DFT results

formula & space group & method & remark & magnetic moment per atom [Bohr magnetons per atom] \\
\hline
CaMnO2 & P21/m & r2SCAN+U & - & 0.00 \\
Na$_{2}$BeO$_{2}$ & Ibam, No. 72 & r2SCAN & - & 0.00 \\
Li$_{2}$CuN & P6/mmm, No. 191 & HSE06 & - & 0.00 \\
NiV$_{2}$Br$_{6}$ & R-3, No. 148 & r2SCAN+rVV10 & the magnetic order is undecided & 0.00 \\
Ta2OsAl & Fm-3m & r2SCAN & - & 0.00 \\
SrBeWO$_{5}$ & C2/c, No. 15 & r2SCAN+U & - & 0.00 \\
TiAl3-type TaGa$_{3}$ & - & r2SCAN & - & 0.00 \\
EuTl & Pm-3m, No. 221 & r2SCAN & - & 0.00 \\
Cr$_{3}$V$_{2}$O$_{10}$ & P1, No. 1 & r2SCAN+U & - & 0.53 \\
Zn5Te3S2 & I-4m2 & r2SCAN+rVV10 & - & 0.00 \\
K$_{3}$SiTe$_{3}$ & C2/m, No. 12 & r2SCAN+rVV10 & - & 0.00 \\
CsSbOF$_{4}$ & Imma, No. 74 & r2SCAN & - & 0.00 \\
Bi$_{2}$AlTe$_{2}$BrCl$_{4}$ & C2/c, No. 15 & r2SCAN+D4 & - & 0.00 \\
ScIr$_{3}$H & Pm-3m, No. 221 & PBE & - & 0.00 \\
SrCaSi2P4 & I-4 & r2SCAN+rVV10 & - & 0.00 \\
OsAl$_{3}$ & P6$_{3}$/mmc, No. 194 & r2SCAN & - & 0.00 \\
LuHBr$_{2}$ & P6$_{3}$/mmc, No. 194 & PBE & - & 0.00 \\
MgP$_{2}$ & Pna2$_{1}$, No. 33 & r2SCAN & - & 0.00 \\
LiSr$_{2}$PdH$_{5}$ & Pmmm, No. 47 & HSE06 & - & 0.00 \\
Na$_{5}$Mn$_{3}$F$_{12}$ & P-1, No. 2 & r2SCAN+U & - & 0.20 \\
SrCu$_{4}$As$_{2}$ & R-3m, No. 166 & PBE & - & 0.00 \\
V$_{2}$O$_{5}$ & P2$_{1}$, No. 4 & r2SCAN & - & 0.00 \\
NaSr$_{4}$N$_{2}$I$_{3}$ & P-6m2, No. 187 & r2SCAN & - & 0.00 \\
LiLaTiO$_{4}$ & I4mm, No. 107 & HSE06 & - & 0.00 \\